Calculated properties

[r²SCAN+rVV10] bare InP(110) surface, surface In atom (bonded to 3 P, and to Cl of the adsorbate; 0.3 Å below the adsorbate-free surface's top heavy atom) beside reacted Si2Cl6 (split into Cl5Si2 (on P) and Cl (on In)), coverage 0.68 per nm² (remark: other products may be lower): smallest bonded In–P distance = 2.51 Å, distance from In to its farthest bonded P neighbor = 2.66 Å, distance from surface In to the bonded Cl atom of the adsorbate = 2.39 Å